Calculated properties

Cu2CdSiS2Te2 (#5) by SevenNet-0 (machine-learned potential) → compression modulus 54 GPa
TiWCo4Ag2 (P-4m2) by MACE-MPA-0 (machine-learned potential) → compression modulus 169 GPa
FeCo2Ni9 (#123), at a pressure of 4 GPa by PBEsol → compression modulus 253 GPa
V2PdCu (#123) by HSE06 → compression modulus 198 GPa
Pd2Al (#194) by PET-MAD-S 1.6 (machine-learned potential) → compression modulus 159 GPa
Ca4Ir2Pt2AlGa (#5) by MACE-MPA-0 (machine-learned potential) → compression modulus 81 GPa
Cu2CdSiTe4 (#40) by PET-OMat-S+D3(BJ) (machine-learned potential) → compression modulus 54 GPa
TiNb3C2P2 (P3m1) by MACE-MPA-0 (machine-learned potential) → compression modulus 231 GPa
Al6VCrMn8 (#139) by r2SCAN (remark: doubtful) → compression modulus 87 GPa
Ru3PtNi2 (#65) by SevenNet-0 (machine-learned potential) → compression modulus 232 GPa
InGaAl5Sb7 (R3m) by PBEsol → compression modulus 52 GPa
SbGaF6 (#148) by SevenNet-l3i5 (machine-learned potential) → compression modulus 17 GPa